Computed values

r2SCAN on HSE06 geometries predicts that a H interstitial in 4H-SiC (P6₃mc) (4H polytype, charge 0, spin 1/2, about C3v symmetry, nucleus: Si with 4 C at 1.88 to 1.89 Å, 3.95 Å from the atom with the most spin, mean of 3 alike) (remark: this charge is never the stable one; the isotropic part lacks core polarization) has an isotropic ²⁹Si hyperfine coupling a of -32.1 MHz and an axial ²⁹Si hyperfine coupling b (A∥ = a + 2b) of -3.51 MHz.
r2SCAN on HSE06 geometries gives interstitial Fe next to interstitial H in diamond cubic Si (Fd-3m) (charge +1, spin 1, about Cs symmetry, nucleus: Si with 1 H at 1.72 Å, 1 Fe at 2.30 Å and 4 Si at 2.35 to 2.55 Å, 2.3 Å from the atom with the most spin) (remark: the isotropic part lacks core polarization) an isotropic ²⁹Si hyperfine coupling a of 16.0 MHz and an axial ²⁹Si hyperfine coupling b (A∥ = a + 2b) of -2.60 MHz.
PBEsol on HSE06 geometries gives a N-on-O antisite neighboring a vacant O site in sinoite (Si₂N₂O) (charge 0, spin 1/2, about Cs symmetry, nucleus: Si with 1 O at 1.62 Å and 3 N at 1.72 to 1.73 Å, 3.85 Å from the atom with the most spin, mean of 2 alike) (remark: the isotropic part lacks core polarization) an isotropic ²⁹Si hyperfine coupling a of 1.69 MHz and an axial ²⁹Si hyperfine coupling b (A∥ = a + 2b) of -0.32 MHz.
r2SCAN on HSE06 geometries gives N-site O in beta-Si₃N₄ (charge -2, spin 1/2, on the N site with 3 Si at a mean 1.74 Å, about C1 symmetry, nucleus: Si with 1 O at 1.65 Å and 3 N at 1.75 to 1.82 Å, with the most spin) (remark: this charge is never the stable one; the isotropic part lacks core polarization) an isotropic ²⁹Si hyperfine coupling a of -282 MHz and an axial ²⁹Si hyperfine coupling b (A∥ = a + 2b) of -26.1 MHz.
PBEsol on HSE06 geometries predicts that Si-site Al neighboring O-site F in alpha-quartz SiO₂ (P3₂21) (charge +1, spin 1/2, about C1 symmetry, nucleus: Si with 4 O at 1.59 to 1.65 Å, 1.65 Å from the atom with the most spin) (remark: HSE06, which gave the structure, may spread the hole too far; the isotropic part lacks core polarization) has an isotropic ²⁹Si hyperfine coupling a of 15.1 MHz and an axial ²⁹Si hyperfine coupling b (A∥ = a + 2b) of -0.28 MHz.
PBEsol on HSE06 geometries gives a vacant Si site neighboring a H interstitial in zinc-blende Si₀.₅Ge₀.₅ (an ordered alloy, charge -1, spin 1, about C3v symmetry, nucleus: Si with 4 Ge at 2.40 Å, 6.14 Å from the atom with the most spin, mean of 3 alike) (remark: the isotropic part lacks core polarization) an isotropic ²⁹Si hyperfine coupling a of -4.65 MHz and an axial ²⁹Si hyperfine coupling b (A∥ = a + 2b) of -0.61 MHz.